First-principles data

Compound & Symmetry & Theory & Net magnetic moment [μB per atom] \\
\hline
Ge2SeS & Pmc21 & r²SCAN+D4 & 0.0 \\